Computed values

DFT-PBEsol gives orthorhombic PdAg2Se in Cmcm an electronic density of states near the Fermi level (within about 0.4 eV) of 0.191 states/eV per atom.